## CuLaLuSbTe$_{2}$ [Cmcm]
r2SCAN+rVV10 results
theoretical density: 7.63 g/cm^3
cohesive energy per atom: 4.68 eV/atom
N(E$_{F}$): 0.043 per eV per atom

## ordered Mg$_{0.5}$Zn$_{0.5}$Ir [Fm-3m]
GGA-PBEsol results
theoretical density: 14.13 g/cm^3
N(E$_{F}$): 0.91 per eV per atom

## H$_{8}$LuTi$_{3}$ [Pm-3m]
r²SCAN results
theoretical density: 5.75 g/cm^3
ΔE vs. competing phases: 38 meV per atom
cohesive energy per atom: 3.65 eV/atom
N(E$_{F}$): 0.41 per eV per atom

## CeRb2Cl6 [Fm-3m]
r2SCAN+rVV10 results
theoretical density: 3.20 g/cm^3
ΔE vs. competing phases: 11 meV per atom
cohesive energy per atom: 3.90 eV/atom

## Cu$_{2}$Ir$_{3}$Pt$_{4}$ [P-3m1]
r2SCAN+rVV10 results
theoretical density: 19.50 g/cm^3
ΔE vs. competing phases: 40 meV per atom
cohesive energy per atom: 6.23 eV/atom
N(E$_{F}$): 0.76 per eV per atom

## BiH$_{2}$NSe [Immm]
optB86b-vdW results
theoretical density: 5.59 g/cm^3
ΔE vs. competing phases: 129 meV per atom

## Ag$_{2}$BaSe$_{4}$Si [I-42m]
r2SCAN+rVV10 results
theoretical density: 5.63 g/cm^3
ΔE vs. competing phases: -10 meV per atom
cohesive energy per atom: 3.94 eV/atom
experiment: density 5.631 g/cm³ (tetragonal, calculated from X-ray cell)

## barium lutetium tantalate [Fm-3m]
r²SCAN results
theoretical density: 8.19 g/cm^3
ΔE vs. competing phases: -100 meV per atom
cohesive energy per atom: 6.83 eV/atom

## AlLi$_{2}$Si$_{2}$Zn [P-4m2]
r²SCAN results
theoretical density: 2.66 g/cm^3
cohesive energy per atom: 3.08 eV/atom
N(E$_{F}$): 0.313 per eV per atom

## AsB$_{2}$P [R3m]
r²SCAN results
theoretical density: 4.18 g/cm^3
ΔE vs. competing phases: 33 meV per atom
cohesive energy per atom: 4.93 eV/atom

## Cu$_{3}$KNa$_{2}$Sb$_{2}$ [R-3m]
r²SCAN results
theoretical density: 4.50 g/cm^3
ΔE vs. competing phases: 41 meV per atom
cohesive energy per atom: 2.78 eV/atom

## AgPt$_{7}$ [Fm-3m]
r²SCAN results
theoretical density: 19.83 g/cm^3
ΔE vs. competing phases: 6 meV per atom
cohesive energy per atom: 5.34 eV/atom
N(E$_{F}$): 1.24 per eV per atom

## BaMgPb [P4/nmm]
r2SCAN+rVV10 results
theoretical density: 6.09 g/cm^3
ΔE vs. competing phases: -84 meV per atom
cohesive energy per atom: 3.03 eV/atom
N(E$_{F}$): 0.08 per eV per atom

## B2 RhSm
r²SCAN results
theoretical density: 9.98 g/cm^3
ΔE vs. competing phases: 12 meV per atom
N(E$_{F}$): 0.58 per eV per atom

## CaPbSe$_{2}$ [R-3m]
rev-vdW-DF2 results
theoretical density: 6.08 g/cm^3
ΔE vs. competing phases: 25 meV per atom

## F$_{6}$Ge$_{3}$Ni [P3m1]
r2SCAN+U results
theoretical density: 3.08 g/cm^3
ΔE vs. competing phases: 260 meV per atom